Calculated properties

r²SCAN predicts that triclinic gallium vanadate [P1̄] has a formation enthalpy of -2.29 eV per atom.
r²SCAN predicts that Pt5Cu4 [P-3m1] has a formation enthalpy of -0.17 eV per atom.